Computed values

At the LC-ωPBE-D3(BJ)/SMD//B3LYP-D4 level, H₃O⁺-mediated Si–O bond hydrolysis in Si(CH₃)₂(OH)–OH (low-k SiCOH cluster model) in aqueous solution (3 additional explicit water molecules, 1 M etchant, associative mechanism) (remark: this method missed its lab check; in ωB97M-V/SMD it lies below a neighboring minimum, so is no barrier from that side; probably too high, as the hydronium must stay beside the bond) shows a ΔG_TS1 referenced to the separate reactants (Si–O bond making and H transfer, T = 25 °C) of 76.8 kJ/mol and a free energy of the second transition state (Si–O bond breaking and hydrogen transfer) with respect to the isolated reactants at 25 °C of 75.5 kJ/mol. At the r2SCAN + T-matrix level, Bᵢ in 4H-SiC (4H polytype, charge state +1) (remark: not checked against measurements; the defect's scattering is probably a little low; a charged defect's resonance can depend on the cell's size) shows a lowest phonon resonance frequency (sharp or broad resonance) in the scattering phase shifts of 7.1 THz. According to r2SCAN+rVV10 with PBEsol's Born charges and ε∞, perovskite BaZrO3 with 2 Sn for Zr in 8 formula units (one quasi-random cell, stress-free, space group P4/mmm, pseudocubic axes a ≤ b ≤ c, single domain at 0 K and fixed strain) (remark: this method missed its lab check; its symmetry isn't settled) has a smallest eigenvalue of the static dielectric tensor of 34.8, an intermediate principal value of the static permittivity tensor of 34.8 and a highest principal value of the static permittivity tensor of 38.3. At the PBEsol level, a TiO₂/GeO₂ superlattice (anatase structure, (100) orientation) (3:1 cation layers per repeat, no external stress) (remark: not checked against measurements) shows an energy relative to 0.75 anatase TiO2 + 0.25 rutile GeO2 of 69.8 meV per formula unit. According to PBEsol, Co (P6₃/mmc) (under uniaxial tension along [2-1-10], all other stress components relaxed) has a transverse strain along [0001] at 1% tensile strain of -0.2 %, a transverse strain along [0001] at 2.5% tensile strain of -0.4 %, a transverse strain along [0001] at 5% tensile strain of -0.8 %, a transverse strain along [0001] at 6.2% tensile strain of -1.1 %, a transverse strain along [0001] at 7.5% tensile strain of -1.3 % and a transverse strain along [0001] at 8.1% tensile strain of -1.5 %. According to rev-vdW-DF2 on r2SCAN+rVV10 geometries, the reaction Si-O + CH3OH → Si-OCH3 + H-O of one molecule with one Si-O bond in amorphous Zn₂SiO₄ network (one reaction site chosen for a low transition state: 1.58 Å bond, attacked Si 4-fold coordinated by O, leaving O linked to 1 Si and 1 Zn at 136° from the bond) (remark: the same calculation in r2SCAN+rVV10 missed its lab check on reaction energies; a learned potential made the glass; other bonds change too; the search is unsure in glasses with a metal; the attacked bond doesn't fully break; counted from a lower form of the glass) has a ΔEr with respect to the isolated gas molecule and the empty glass host (exothermic if < 0) of 0.15 eV. According to r2SCAN+rVV10, wurtzite ZnO with Na on 8.33% of the cation sites and Y on 8.33% of the cation sites (stress-free, one quasi-random Zn40Na4Y4O48 cell, lowest unconstrained path found for polarization reversal in 48 formula units) has a volume per cation site at the transition state of 24.65 Å3, a c/a ratio in the transition-state geometry of 1.483 and a calculated bandgap (at the transition state) of 1.42 eV. According to transition-state theory with Eckart tunneling on r2SCAN-D4//ωB97X-D3(BJ), the gas-phase silylation TaH3Cp2 + Si2H6 → TaH2(SiH3)Cp2 + SiH4 (remark: not checked against measurements) has a log10 k at 100 °C (high-pressure limit, k in cm³ molecule⁻¹ s⁻¹) of -39.7, a log10 k at 200 °C (high-pressure limit, k in cm³ molecule⁻¹ s⁻¹) of -34.4, a log10 k at 300 °C (high-pressure limit, k in cm³ molecule⁻¹ s⁻¹) of -30.9 and a log10 k at 400 °C (high-pressure limit, k in cm³ molecule⁻¹ s⁻¹) of -28.5. According to PBEsol on HSE06 geometries, Os_Ga in wurtzite GaN (charge +2, spin 1/2, about Cs symmetry, nucleus: Ga with 4 N at 1.93 to 2.03 Å, 3.27 Å from the atom with the most spin, mean of 2 alike) (remark: the isotropic part lacks core polarization) has a Fermi contact term for ⁶⁹Ga of 26.5 MHz and a ⁶⁹Ga anisotropic hyperfine parameter b (A∥ = a + 2b) of 5.29 MHz. According to RPBE//rev-vdW-DF2, AlH(CH3) adsorbed on Al/Rh-terminated RhAl(110) precovered with 15.8 Al per nm² (1.01 nm² cell) (remark: the same calculation in rev-vdW-DF2 missed its lab check on clean surfaces; the surface itself rearranges; an adsorbed state may be short-lived) has a formation energy from bulk Al and gaseous CH₄ of 0.48 eV. At the PBEsol level, the band of the O-H stretch of hydrogen-bonded OH bonded to Si (one mode per cell) at the reacting site before the step O-HfCl3* + NH3 → O-HfCl2(NH2)* + HCl (earlier: HfCl4 binds at O-H and loses Cl as HCl) on hydroxylated (101) face of α-cristobalite SiO₂ with 4.9 OH nm⁻² present as single silanols (1.6 nm² per periodic cell) shows an average length of the stretching bonds of 0.985 Å. At the HSE06 on r2SCAN geometries level, a Ga atom (bonded to 4 O; 3.03 Å from the defect) at an O vacancy holding one H (charge +1; as H on metal; the missing O was bonded to 3 Ga; nearest metals Ga at 1.8 Å, Ga at 1.8 Å, Ga at 2.0 Å, Zn at 2.9 Å and Ga at 3.0 Å) in amorphous Ga-Zn oxide (Ga:Zn = 5:1) (remark: such values missed their lab check; a learned potential made the glass) shows a gallium-71 quadrupolar coupling C_Q of 19.3 MHz. According to optB88-vdW//rev-vdW-DF2, an adlayer of NO on Al/Cu-terminated η2-CuAl(001) (axes b < c < a) (1.23 nm² cell) (remark: not checked against measurements; the surface itself rearranges) has an average adsorption energy per adsorbate at a coverage of 4.1 nm⁻² (negative if bound) of -2.83 eV. According to LAK on r2SCAN geometries, an In atom (with a share of the trapped electrons; neighbours O at 2.06, 2.18 and 2.23 Å; nearest metal Zn at 2.64 Å; 1.6 Å from the defect) at an O vacancy with one H 4.2 Å away (charge -1; as H on metal; the missing O was bonded to 2 In and 2 Zn; the metals nearest to the vacant site are In at 1.6 Å, Zn at 2.0 Å, Zn at 2.5 Å, In at 3.1 Å and Zn at 3.3 Å) in amorphous In-Zn oxide (In:Zn = 1:2) (remark: such values missed their lab check, which had only other elements; a learned potential made the glass; it may ionize in a larger cell; metals trap two of the electrons, and in HSE06 such forms are almost never as stable as charge +1) has a QCC C_Q for In-115 of 346 MHz and an asymmetry ηQ of the quadrupole coupling tensor of 0.71. According to r2SCAN with semicore states, an O atom (bonded to 3 Ga at 1.82 to 2.01 Å) in InGaZnO₄ quenched into the amorphous state at 3 K ps⁻¹ (pristine structure from quench run 6) (remark: such values missed their lab check; a learned potential made the glass) has a NQCC C_Q for ¹⁷O of 4.79 MHz. At the HSE06 level, a Si vacancy near the interface of SiO2 on 4H-SiC(1-100) (2.8 Å into the 4H-SiC from interface 1, at a site bonded to 4 C) (remark: one site in one model; this method missed its lab check) shows an A_iso(C-13) at the site of maximum spin density, q = -2 of 62.7 MHz.